Calculated properties

Formula, Symmetry, Theory, Remark, Result
Cs₂NaGdHF₅, I4mm, r2SCAN meta-GGA, -, shear modulus 19 GPa; Young's modulus 47 GPa
ThCr2Si2-type SmCo₂P₂ (001), -, RPBE, "on (001), nearest to P", energy of N2's fragments side by side in RPBE -0.70 eV
Ta₄FeRu₂, I4/mmm, r2SCAN meta-GGA, -, density 14.66 g/cm³; energy above competing phases 170 meV/atom; cohesive energy 7.15 eV/atom; states at Fermi level 0.78 per eV per atom
BaPbS₂, Amm2, r2SCAN meta-GGA, -, electronic permittivity by r2SCAN 6.72